DFT results

PBE predicts that NiPtAg2Ru4 (P4/mmm) (on the lattice of NiPtAg2Cu4) has a density of states within about 0.4 eV of the Fermi level of 1.274 states/eV per atom.
PBE gives Hf₃WO₈ (Cmmm, #65) ((001) in-plane biaxial strain of -1%) (remark: doubtful) a density of states within about 0.4 eV of the Fermi level of 0.528 states/eV per atom.
r2SCAN gives GaIn₂B₃Sb₆ (P3m1, #156) a density of states within about 0.4 eV of the Fermi level of 0.200 states/eV per atom.
PBEsol predicts that Ta₂MoCo₉ (R3m, #160) ((0001) in-plane biaxial strain of +1.6%) has a density of states within about 0.4 eV of the Fermi level of 1.015 states/eV per atom and a mean in-plane stress, positive in tension of 8.338 GPa.